rhombohedral SnZn₃GeTe₅ (R3m) was studied in an independent-particle absorption spectrum (r2SCAN, shifted to HSE06's gap), where its theoretical height of the onset of absorption above the band gap equals 0.15 eV, its birefringence at 589 nm equals 0.207 and its refractive index at 589 nm equals 4.78.
Within r2SCAN, RhSi2 (Fm-3m) is found to have a net moment of 0.00 μB per atom.
hexagonal WSi₄As₂P₄ (P6̄m2) was studied in rev-vdW-DF2, where its volume equals 20.2 Å³ per atom.
Within r2SCAN+rVV10, ZnSnO2 (P42/m) is found to have an energy of formation of -1.37 eV per atom.
Within Meep, on r2SCAN with the gap of HSE06, monoclinic Ta₂TiBi₂Ca₂O₁₂ (Pc) is found to have an efficiency of a flat lens's zone at 365 nm of 83 %.
Within r2SCAN, FeCoNi2 (P4/mmm) is found to have a theoretical band gap of 0.00 eV.
Within r2SCAN, rhombohedral Al₄CuCaAs₂ (R3̄m) is found to have a shear modulus of 31 GPa and a Young's modulus of 81 GPa.
rhombohedral WB₆O₁₂ (R3̄) was studied in r2SCAN, where its Debye mean of the sound speeds equals 2.88 km/s, its highest sound speed in any direction equals 6.08 km/s, its lowest sound speed in any direction equals 1.94 km/s, its acoustic impedance of a polycrystal equals 17.4 MRayl and its least lattice thermal conductivity at 300 K by Cahill's model equals 1.05 W/(m K).